Computed values

According to DFT-r2SCAN, Mg-Zr co-doped wurtzite AlN with 16.7% Mg and 16.7% Zr on the cation sites ((0001) growth plane, +3% biaxial strain, disorder represented by a single quasi-random Al32Mg8Zr8N48 supercell) (remark: not checked against measurements) has an ε11^S (static, ⊥ c) of 9.96 and a static dielectric constant parallel to c at constant strain, ε∥^S of 15.18.
According to DFT-HSE06, w-AlN:La with La at 16.7% of cation sites, located in every other (0001) cation plane (unstrained Al40La8N48 supercell) has an ε11^S (static, ⊥ c) of 11.20 and a static dielectric constant parallel to c at constant strain, ε∥^S of 11.36.
At the DFT (LDA) level, wurtzite ZnO (stress-free) shows an ε11^S (static, ⊥ c) of 9.38 and a static dielectric constant parallel to c at constant strain, ε∥^S of 10.11.
According to r²SCAN+rVV10, Mg-Ge co-doped wurtzite AlN with 8.33% Mg and 8.33% Ge on the cation sites (stress-free, Al40Mg4Ge4N48 SQS supercell, one configuration) has an ε11^S (static, ⊥ c) of 8.00 and a static dielectric constant parallel to c at constant strain, ε∥^S of 9.37.
At the DFT-PBEsol level, wurtzite Al0.67Sc0.33N with Ca on 8.33% of the cation sites and Hf on 8.33% of the cation sites (stress-free, one quasi-random Al24Sc16Hf4Ca4N48 cell) shows an ε11^S (static, ⊥ c) of 10.79 and a static dielectric constant parallel to c at constant strain, ε∥^S of 18.64.
At the DFT-r2SCAN level, wurtzite AlN alloyed with In at 16.7% of cation sites, with In filling contiguous (0001) planes in turn (unstrained Al40In8N48 supercell) shows an ε11^S (static, ⊥ c) of 8.53 and a static dielectric constant parallel to c at constant strain, ε∥^S of 9.61.
At the DFT-PBEsol level, Ga-Lu co-doped wurtzite AlN with 8.33% Ga and 8.33% Lu on the cation sites (stress-free, Al40Ga4Lu4N48 SQS supercell, one configuration) shows an ε11^S (static, ⊥ c) of 8.88 and a static dielectric constant parallel to c at constant strain, ε∥^S of 10.53.
According to DFT (LDA), Ca-Ti co-doped wurtzite GaN with 16.7% Ca and 16.7% Ti on the cation sites (stress-free, Ga32Ca8Ti8N48 SQS supercell, one configuration) (remark: not checked against measurements) has an ε11^S (static, ⊥ c) of 12.06 and a static dielectric constant parallel to c at constant strain, ε∥^S of 14.23.
According to DFT (LDA), Li-Ga co-doped wurtzite ZnO with 25% Li and 25% Ga on the cation sites (stress-free, Zn24Li12Ga12O48 SQS supercell, one configuration) (remark: not checked against measurements) has an ε11^S (static, ⊥ c) of 9.13 and a static dielectric constant parallel to c at constant strain, ε∥^S of 9.74.
At the r²SCAN+rVV10 level, As-doped wurtzite Al0.75Sc0.25N (4.17% anion substitution) (stress-free, Al36Sc12N46As2 SQS supercell, one configuration) shows an ε11^S (static, ⊥ c) of 9.76 and a static dielectric constant parallel to c at constant strain, ε∥^S of 12.64.
According to DFT-r2SCAN, w-GaN:B with B at 8.33% of cation sites ((0001) growth plane, +2% biaxial strain, disorder represented by a single quasi-random Ga44B4N48 supercell) (remark: not checked against measurements) has an ε11^S (static, ⊥ c) of 10.62 and a static dielectric constant parallel to c at constant strain, ε∥^S of 11.13.
At the DFT-r2SCAN level, w-Al0.75Sc0.25N:Ga with Ga at 16.7% of cation sites ((0001) growth plane, -3% biaxial strain, disorder represented by a single quasi-random Al28Sc12Ga8N48 supercell) (remark: not checked against measurements) shows an ε11^S (static, ⊥ c) of 9.06 and a static dielectric constant parallel to c at constant strain, ε∥^S of 10.75.